Sr3Ir2O7 (P2/c, No. 13); r²SCAN; net magnetization: 0.00 μ_B/atom